Computed values

WC run on Sc2PtCuAl4 (Amm2) finished: density of states within about 0.2 eV of the Fermi energy = 0.306 states/eV per atom
DFT-HSE06 run on GaAl6P7 (R3m, no. 160) finished: calculated minimum direct band gap = 3.113 eV, hole effective mass mh* harmonically averaged over directions = 0.359 m0
DFT-r2SCAN run on TiNbMoAl (P4mm, no. 99) finished: phonon-limited basal-plane resistivity at 300 K = 27.68 μΩ cm, phonon-limited resistivity along the c axis at 300 K = 36.76 μΩ cm, electron-phonon interaction constant lambda = 0.216, electron mean free path (EMFP) at 300 K = 9.169 nm
PET-OMat-S (machine-learned potential) run on Zr5VC6 (P-3m1, no. 164) finished: GH = 160.2 GPa, Young's modulus (Voigt–Reuss–Hill average) = 387.2 GPa, C11 = 431.6 GPa, C12 = 117.8 GPa, C13 = 119.0 GPa, C33 = 417.2 GPa
DFT-PBEsol run on zirconium dioxide (P4_2/nmc, no. 137), at 20 GPa finished: C33 = 495.6 GPa, C44 = 73.36 GPa, VRH Poisson's ratio = 0.320, longitudinal acoustic velocity (polycrystalline average) = 8.162 km/s, transverse wave speed cT in a polycrystalline solid = 4.197 km/s, elastic Debye temperature θD = 645.5 K [experiment: ZrO2 (phase not stated) at ambient pressure: longitudinal speed of sound = 7020 m/s (ceramic, sample density 5.70 g/cm3), transverse speed of sound = 3.66 km/s (ceramic, sample density 5.70 g/cm3); ZrO2 (tetragonal, P42/nmc) at ambient pressure: Poisson's ratio = 0.31 (TZP ceramic)]
PBEsol+SOC run on L12 MgAl3 finished: calculated band gap = 0.00 eV
DFT-PBEsol run on ordered Hg0.6Zn0.4Te (I-4m2, no. 119) finished: ΔHf = -0.23 eV/atom
DFT-HSE06 run on Sn2S2SeTe (P3m1, no. 156) finished: calculated band gap = 0.00 eV
DFT-HSE06 run on Ti5Ta (P-1, no. 2) finished: lowest optical-branch frequency at the BZ center (negative for an imaginary mode) = -125.7 cm^-1
DFT (LDA) run on CaZrP (P4/nmm, no. 129) (remark: doubtful: it includes the strain energy of another functional's geometry) finished: ΔHf = -1.02 eV/atom
DFT-r2SCAN run on Ti2RhPtGa2 (P-6m2, no. 187), +2.4% biaxial strain in the (0001) plane finished: lattice strain Δd/d0 of the (0001) planes = -2.221 %
DFT-PBEsol run on CuIn5 (P4/mmm, no. 123) finished: ΔHf = 0.04 eV/atom
DFT-r2SCAN run on PbCd4Te5 (Imm2, no. 44) finished: cell volume per atom = 37.5 Å³ per atom
DFT-PBEsol run on Cd3Hg2Zn2S7 (R3m, no. 160) finished: elastic Debye temperature θD = 219.6 K
DFT-r2SCAN run on WCuAl (Imma) finished: cell volume per atom = 13.3 Å³ per atom
DFT-PBEsol run on CaMgAu2Ga (I-4m2, no. 119) finished: density of states within about 0.2 eV of the Fermi energy = 0.473 states/eV per atom, GH = 12.41 GPa, Young's modulus (Voigt–Reuss–Hill average) = 35.20 GPa, C11 = 70.99 GPa, C12 = 68.15 GPa, C13 = 67.41 GPa
optB88-vdW run on Cs2LiInF6 (P-3m1) finished: ΔHf = -3.04 eV/atom
DFT-HSE06 run on cadmium orthosilicate (C2/m, no. 12) finished: avg. NN distance at the Si site (6 neighbors) = 1.845 angstrom
DFT-HSE06 run on SiSnO4 (P21/c) finished: calculated minimum direct band gap = 4.121 eV
TPSS run on Mg3Hf3NiPd5 (Cmm2, no. 35), at 16 GPa finished: density of states within about 0.4 eV of the Fermi energy = 0.651 states/eV per atom
DFT-PBEsol run on AuCdCuZn (F-43m) finished: bulk modulus B = 127 GPa
DFT-HSE06 run on Mg3ZnY2Si4 (Fmmm, no. 69) finished: cell volume per atom = 19.4 Å³ per atom
SevenNet-l3i5 (machine-learned potential) run on MgLa2ZrO6 (R3) finished: cell volume per atom = 13.7 Å³ per atom
rVV10 run on Ga2PbBr6 (R3, no. 146), -1.5% biaxial strain in the (0001) plane finished: lowest optical-branch frequency at the BZ center (negative for an imaginary mode) = 29.50 cm^-1